First-principles data

Task: estimate the GGA-PBE result for La9Pd5Pt (space group P1).
Answer: DOS within ~0.4 eV of EF 1.014 states/eV per atom

Q: What does GGA-PBE give for orthorhombic SnZrSe₄ (space group Imma, No. 74)?
A: The DOS within ~0.4 eV of EF is 0.278 states/eV per atom.

Q: What does WC give for orthorhombic NbTa₂Ge₆ (space group C222, No. 21)?
A: The DOS within ~0.4 eV of EF is 0.335 states/eV per atom.

Q: What does GGA-PBEsol give for In2CTe (space group R3m)?
A: The DOS within ~0.4 eV of EF is 0.047 states/eV per atom.